Nb3F7 (Cmce) was studied in r2SCAN+rVV10, where its enthalpy of formation equals -2.96 eV per atom.
The (001) surface of BaMgGe (P4/nmm) was studied in DFT-r2SCAN, where its r2SCAN-calculated energy of nondissociative adsorption of NH3 equals -0.48 eV.
Within r2SCAN+U, nickel iodate (Pa-3) is found to have a maximum on-site magnetic moment of 1.73 Bohr magnetons, a saturation magnetization of 0.16 T and an energy advantage of parallel spin alignment over the best alternative arrangement of 2 meV per magnetic atom.
Within DFT (LDA), Ag2Ta6N5 (P-3m1) is found to have a mass per unit volume of 14.78 g/cm3, an E_hull (compound itself excluded from the hull) of 149 meV atom⁻¹ and a density of states at the Fermi level of 0.28 per eV per atom.
The (10-10) surface of Zr11NbSn6 (P-31m) was studied in DFT-r2SCAN, where its work function Φ equals 4.08 eV.
Hf2Ti6N8Te (Cmmm) was studied in DFT-r2SCAN, where its enthalpy of formation equals -1.77 eV per atom.
The (101) surface of ordered TlIn0.5Al0.5P2 (I-4) was studied in r2SCAN+rVV10, where its E_surf equals 0.77 J m⁻².
The (010) surface of NbRh5 (Cmmm) was studied in DFT-r2SCAN (remark: on (010), next to Rh), where its r2SCAN activation energy for dissociation of adsorbed H2O equals 0.52 eV, its r2SCAN activation energy for H2O dissociation from the gas phase equals 0.08 eV, its adsorption energy ΔE_ads of H2O dissociated into neighboring fragments, calculated with r2SCAN equals -0.81 eV and its E_TS for H2O dissociation in r2SCAN equals 0.08 eV.
Within DFT-r2SCAN, CsPb26HSe26 (Fm-3m) is found to have a net magnetization of 0.00 μ_B/atom.
The (103) surface of Al3BN4 (I-42m) was studied in DFT-r2SCAN, where its E_surf equals 2.42 J m⁻².
Within r2SCAN with independent particles and HSE06's gap, Gd12Ga4O23 (Pm) (gap: HSE06, wavelength: 589, thickness: 500) is found to have a polarization-dependent absorption edge shift of 0.02 eV, a linear absorption coefficient at a wavelength of 589 nm of 0.00 per μm, a theoretical maximum solar cell efficiency for a film 500 nm thick of 0.5 %, an independent-particle electronic dielectric constant of 4.15 and an Abbe no. of 24.4.
Within DFT-r2SCAN, PdPtCdPb (Cmcm) is found to have an enthalpy of formation of -0.29 eV per atom.